single K atom on freestanding monolayer h-BN with one B vacancy (in its adsorbed configuration) was studied in r²SCAN+rVV10, where its Bader charge of K equals 0.88 e, its Hirshfeld moment of K equals 0.01 μB, its net spin moment equals 2 μB and its shortest K-N distance equals 2.66 Å.
Within r²SCAN, an additional K atom in organosilicate glass (SiCOH) containing one CH3 group for every three Si (+1 charge state, average over supercells) (remark: the glass is a bond-switching model) is found to have a Bader charge of K (at the start of migration) of 0.92 e, a net spin moment (at the start of migration) of 0 μB, a distance from K to its nearest atom (at the start of migration) of 2.77 Å and a strain energy of the glass (at the start of migration) of 0.26 eV.
Within rev-vdW-DF2, one K atom on free-standing monolayer 1H-NbS2 with one S vacancy in the upper face (where it lands from below) is found to have a Bader charge of K of 0.89 e, a Hirshfeld moment of K of 0.00 μB, a net spin moment of 0 μB and a shortest K-S distance of 3.09 Å.
Within r²SCAN, amorphous MgAl2O4 with one added K atom (+1 charge state, average over supercells) (remark: a learned potential made the glass) is found to have a Bader charge of K (at the transition state of migration) of 0.77 e, a net spin moment (at the transition state of migration) of 0 μB, a distance from K to its nearest atom (at the transition state of migration) of 2.29 Å and a strain energy of the glass (at the transition state of migration) of 3.43 eV.